Calculated properties

We ran optB88-vdW on WMoGe2Si2 [Cm] (+2.4% biaxial strain in the (010) plane) and found that its calculated E_g is 0.00 eV. We ran PW91 on monoclinic Ta2F [No. 12] and found that its calculated E_g is 0.00 eV. We ran LDA on half-Heusler ZrNiSn [No. 216] and found that its calculated E_g is 0.59 eV. In experiments on it, the band gap is 0.66 eV (half-Heusler, single crystal, ARPES). When orthorhombic Ba3ZrTi2O9 [No. 25] is calculated with HSE, the calculated E_g is 3.65 eV.